First-principles data

With PBEsol, we obtain for the Bi2 Mg1 Ti1 Zr2(100) surface (space group Immm, No. 71) (6.3 Å thin film) a density of states within about 0.2 eV of the Fermi level of 0.997 states/eV per atom.
With PBEsol, we obtain for Co1 Cu1 Sn2 (space group P-3m1, No. 164) a density of states within about 0.2 eV of the Fermi level of 0.623 states/eV per atom, a mean Fermi velocity of 5.539 10⁵ m/s, a shear modulus (Hill average) of 47.52 GPa, a Young's modulus (Hill average) of 125.4 GPa, an elastic constant C11 of 162.3 GPa and an elastic constant C12 of 98.78 GPa.
Calculations on the hafnium(III) nitride(10-10) surface (space group P63/mmc, No. 194) (10.8 Å thin film) with PBE yield a density of states within about 0.2 eV of the Fermi level of 0.378 states/eV per atom.
With WC+SOC, we obtain for ordered Ta0.25Nb0.75 (space group Fm-3m, No. 225) a density of states within about 0.2 eV of the Fermi level of 1.523 states/eV per atom and a mean Fermi velocity of 5.030 10⁵ m/s.
With PBE+D3(BJ), we obtain for the (010) surface of GeSiC (space group Imm2) (6.8 Å film) a density of states within about 0.2 eV of the Fermi level of 0.173 states/eV per atom.
With optB88-vdW, we obtain for a sheet of 1T-NbS2 (space group P-3m1) (5 layers) a density of states within about 0.2 eV of the Fermi level of 0.573 states/eV per atom.
With WC, we obtain for Ge2 Sn1 (space group P3m1, No. 156) a density of states within about 0.2 eV of the Fermi level of 0.056 states/eV per atom.
With r2SCAN, we obtain for a (110)-oriented slab of europous oxide (thickness t ≈ 9 Å) (remark: doubtful) a density of states within about 0.2 eV of the Fermi level of 0.618 states/eV per atom and a spin polarisation near the Fermi level of 99.20 %.
With PW91, we obtain for the FeB-type titanium monosilicide(100) surface (6.5 Å thin film) (remark: doubtful) a density of states within about 0.2 eV of the Fermi level of 0.566 states/eV per atom.
With PBE+D3(BJ), we obtain for an ultrathin sheet of ordered LaCI0.5Br0.5 (space group Cm, No. 8) (2L) a density of states within about 0.2 eV of the Fermi level of 0.334 states/eV per atom.
With r2SCAN, we obtain for the (11-20) surface of W2MoTaN4 (space group P3m1) (4.3 Å film) a density of states within about 0.2 eV of the Fermi level of 0.540 states/eV per atom.
With vdW-DF-cx, we obtain for the ordered In0.5Ga0.5Te(11-20) surface (space group R-3m, No. 166) (8.5 Å thin film) a density of states within about 0.2 eV of the Fermi level of 0.412 states/eV per atom.
With PBE, we obtain for the (10-10) surface of MgAl (space group R-3m) (4.4 Å film) (remark: doubtful) a density of states within about 0.2 eV of the Fermi level of 0.478 states/eV per atom.
Calculations on the C2 Ta1 Ti1(110) surface (space group P4/mmm, No. 123) (8.8 Å thin film) with optB88-vdW yield a density of states within about 0.2 eV of the Fermi level of 0.257 states/eV per atom.
With PBEsol, we obtain for the Co3 Pd2(001) surface (space group C2/m, No. 12) (12.3 Å thin film) a density of states within about 0.2 eV of the Fermi level of 1.098 states/eV per atom, a spin polarisation near the Fermi level of -75.07 % and a largest spin moment on one atom of 1.934 μB.
With optB88-vdW, we obtain for the Ge2 Pt3(100) surface (space group Cmcm, No. 63) (7.1 Å thin film) a density of states within about 0.2 eV of the Fermi level of 0.480 states/eV per atom.
Calculations on Au3 La1 (space group P63/mmc, No. 194) with vdW-DF-cx yield a density of states within about 0.2 eV of the Fermi level of 0.428 states/eV per atom.
With PBEsol, we obtain for the C2 N1 Ta1 Zr2(001) surface (space group I4/mmm, No. 139) (20.5 Å thin film) a density of states within about 0.2 eV of the Fermi level of 0.292 states/eV per atom.
With LDA, we obtain for the Ir2 Mo1 Si2 Zr1(100) surface (space group Pmn21, No. 31) (7.6 Å thin film) a density of states within about 0.2 eV of the Fermi level of 0.745 states/eV per atom.
Calculations on the Ru2 Ta1 Ti1(100) surface (space group Pmma, No. 51) (8.8 Å thin film) with PBEsol yield a density of states within about 0.2 eV of the Fermi level of 0.606 states/eV per atom.
With rSCAN, we obtain for the aluminium diboride(11-20) surface (space group P6/mmm, No. 191) (10.5 Å thin film) a density of states within about 0.2 eV of the Fermi level of 0.157 states/eV per atom.
Calculations on the Co1 Ge1 Ni1 Si1(110) surface (space group Pmm2, No. 25) (4.4 Å thin film) with PBEsol (remark: doubtful: the cells may differ in a second way, such as a distortion that only some of them made, so their differences needn't come from the stated change) yield a density of states within about 0.2 eV of the Fermi level of 0.897 states/eV per atom.
Calculations on an ultrathin sheet of S4 Ta2 Zn1 (space group P-3m1, No. 164) (2L) with r2SCAN (remark: doubtful) yield a density of states within about 0.2 eV of the Fermi level of 0.073 states/eV per atom.
Calculations on the (001) surface of CoCuTe4 (space group P21/c) (12.7 Å film) with vdW-DF yield a density of states within about 0.2 eV of the Fermi level of 0.569 states/eV per atom.
Calculations on the Ta1 W1(010) surface (space group Cmmm, No. 65) (11.4 Å thin film) with PBEsol yield a density of states within about 0.2 eV of the Fermi level of 0.777 states/eV per atom.
With PBE, we obtain for the (110) surface of LaAu (space group Pm-3m) (5.3 Å film) a density of states within about 0.2 eV of the Fermi level of 1.143 states/eV per atom.
As measured, CoFe (ordered CsCl type, Pm-3m) has an ordered moment of 3.05 μB (for Fe, approximate). Calculations on CoFe (space group Imma) with PBE yield a density of states within about 0.2 eV of the Fermi level of 0.683 states/eV per atom, a mean Fermi velocity of 3.861 10⁵ m/s, a spin polarisation near the Fermi level of -57.94 % and a largest spin moment on one atom of 2.612 μB.
Calculations on the rutile-type tungsten(IV) oxide(110) surface (10.5 Å thin film) with PBE yield a density of states within about 0.2 eV of the Fermi level of 0.358 states/eV per atom.
Calculations on a (100) film of InSb (about 12 Å thick, with P for the outermost Sb) with rev-vdW-DF2 yield a density of states within about 0.2 eV of the Fermi level of 0.460 states/eV per atom.
Calculations on a (001) film of MnP (about 9 Å thick, with Sb for the outermost P) with RPBE yield a density of states within about 0.2 eV of the Fermi level of 0.644 states/eV per atom, a spin polarisation near the Fermi level of -30.51 % and a largest spin moment on one atom of 2.759 μB.
Calculations on Nb4CNS2 (space group P-3m1) with PBE yield a density of states within about 0.2 eV of the Fermi level of 0.548 states/eV per atom, a shear modulus (Hill average) of 69.72 GPa, a Young's modulus (Hill average) of 186.6 GPa, an elastic constant C11 of 254.9 GPa, an elastic constant C12 of 153.9 GPa and an elastic constant C13 of 150.3 GPa.
With LDA, we obtain for the Ag1 Au3 In1(11-20) surface (space group P3m1, No. 156) (9.2 Å thin film) (remark: doubtful) a density of states within about 0.2 eV of the Fermi level of 0.341 states/eV per atom.